Computed values

[r2SCAN meta-GGA] Ca2Y (space group P-3m1, no. 164): CIELAB lightness = 81, a* (CIELAB colour) = -2, CIE b* = 5, metric chroma C*_ab = 6
[r2SCAN meta-GGA] NaEuB12 (space group Fm-3m, no. 225): CIELAB lightness = 52, a* (CIELAB colour) = 0.00, CIE b* = -14, metric chroma C*_ab = 14
[r2SCAN meta-GGA] Ti4Sn2BN (space group P-3m1, no. 164): CIELAB lightness = 78, a* (CIELAB colour) = 0.00, CIE b* = 2, metric chroma C*_ab = 2
[r2SCAN meta-GGA] ScZrZnAl (space group P4mm): CIELAB lightness = 80, a* (CIELAB colour) = 0.00, CIE b* = 0.00, metric chroma C*_ab = 1
[r2SCAN meta-GGA] GdMgPt (space group P-62m): CIELAB lightness = 81, a* (CIELAB colour) = -4, CIE b* = 10, metric chroma C*_ab = 11
[r2SCAN meta-GGA] Pa2GeAs3 (space group P-4m2, no. 115): CIELAB lightness = 78, a* (CIELAB colour) = 0.00, CIE b* = -1, metric chroma C*_ab = 1
[r2SCAN meta-GGA] ScRh2Ge (space group I4/mmm, no. 139): CIELAB lightness = 75, a* (CIELAB colour) = 1, CIE b* = 2, metric chroma C*_ab = 2
[r2SCAN meta-GGA] Au2Ge2Bi (space group I4/mmm, no. 139): CIELAB lightness = 90, a* (CIELAB colour) = -2, CIE b* = 1, metric chroma C*_ab = 3
[r2SCAN meta-GGA] CaMg4Ir (space group Pmma): CIELAB lightness = 81, a* (CIELAB colour) = 5, CIE b* = 6, metric chroma C*_ab = 8
[r2SCAN meta-GGA] Tb5S7 (space group C2/m): CIELAB lightness = 46, a* (CIELAB colour) = 0.00, CIE b* = -9, metric chroma C*_ab = 9
[r2SCAN meta-GGA] Zr2Rh2Cu2InAl (space group P-4m2): CIELAB lightness = 73, a* (CIELAB colour) = -7, CIE b* = -6, metric chroma C*_ab = 9
[r2SCAN meta-GGA] La2Ir3PtSb4 (space group P-4m2): CIELAB lightness = 69, a* (CIELAB colour) = -1, CIE b* = 0.00, metric chroma C*_ab = 1
[r2SCAN meta-GGA] Y2Ni2Zn (space group C2/c, no. 15): CIELAB lightness = 80, a* (CIELAB colour) = 2, CIE b* = 1, metric chroma C*_ab = 2
[r2SCAN meta-GGA] CaAgGa (space group Imm2, no. 44): CIELAB lightness = 83, a* (CIELAB colour) = -1, CIE b* = 1, metric chroma C*_ab = 1
[r2SCAN meta-GGA] Ni2ZnGa2 (space group P-3m1, no. 164): CIELAB lightness = 71, a* (CIELAB colour) = 3, CIE b* = -5, metric chroma C*_ab = 6
[r2SCAN meta-GGA] ScTiCoRu (space group F-43m): CIELAB lightness = 78, a* (CIELAB colour) = 0.00, CIE b* = 0.00, metric chroma C*_ab = 0.00
[r2SCAN meta-GGA] La2AuGa3 (space group Fmmm, no. 69): CIELAB lightness = 73, a* (CIELAB colour) = -2, CIE b* = 1, metric chroma C*_ab = 2
[r2SCAN meta-GGA] YRh2Ge2 (space group P4/nmm, no. 129): CIELAB lightness = 76, a* (CIELAB colour) = 7, CIE b* = 5, metric chroma C*_ab = 9
[r2SCAN meta-GGA] Y2Ir4CuGe3 (space group P-4m2, no. 115): CIELAB lightness = 77, a* (CIELAB colour) = 5, CIE b* = 2, metric chroma C*_ab = 6
[r2SCAN+rVV10] Y3AsTe2 (space group Immm, no. 71): CIELAB lightness = 51, a* (CIELAB colour) = -2, CIE b* = -8, metric chroma C*_ab = 8
[r2SCAN meta-GGA] NbZn4 (space group Imma, no. 74): CIELAB lightness = 75, a* (CIELAB colour) = 0.00, CIE b* = 5, metric chroma C*_ab = 5
[r2SCAN meta-GGA] La2ScZn3Ga4 (space group P-4m2, no. 115): CIELAB lightness = 81, a* (CIELAB colour) = 2, CIE b* = 2, metric chroma C*_ab = 3
[r2SCAN meta-GGA] TiVTc2 (space group Fm-3m, no. 225): CIELAB lightness = 80, a* (CIELAB colour) = 3, CIE b* = -2, metric chroma C*_ab = 3
[r2SCAN meta-GGA] RhPd2Au (space group R-3m, no. 166): CIELAB lightness = 86, a* (CIELAB colour) = 1, CIE b* = 3, metric chroma C*_ab = 3